DFT results

Crystal; Symmetry; System; Theory; Remark; Result
TaN; P-62m; vacancy-assisted Y migration, on Ta's site, paired with a vacancy of Ta, rich limits set by the pure elements or spontaneous vacancies, ignoring other compounds; r2SCAN meta-GGA; "this method missed its lab check; may not be converged with the cell's size; diffusion in real samples may be far faster"; "activation energy of diffusion with equilibrium vacancies (Ta-rich) 6.73 eV; activation energy of diffusion with equilibrium vacancies (N-rich) 4.03 eV"
Zn-substituted polar orthorhombic Hf0.5Zr0.5O2 with Zn on 3.12% of cation sites and 1.56% of the O sites vacant to compensate it; -; (111) film at 0% biaxial strain, one quasi-random Zr16Hf15ZnO63 cell, uniform polarization reversal with oxygen crossing the cation planes, through Pbcm; HSE06 on r²SCAN+rVV10 geometries; -; calculated band gap (at the transition state) 4.9 eV